We ran r2SCAN+U on orthorhombic lanthanum orthoferrite [No. 62] and found that its calculated E_gap is 2.69 eV.